1. bare (001) surface of monoclinic HfO₂, Si atom (in H5Si2; bonded to 3 H and Si) of reacted Si2H6 (split into H5Si2 (on Hf and O) and H (on Hf)), coverage 0.95 per nm²: r2SCAN+rVV10 (remark: the surface is metastable, as it has a lower form; other products may be lower) shortest bond length Si-H 1.48 Å, longest bond length Si-H 1.49 Å, bond length Si-Si 2.34 Å, height above the adsorbate-free surface's top heavy atom 2.8 Å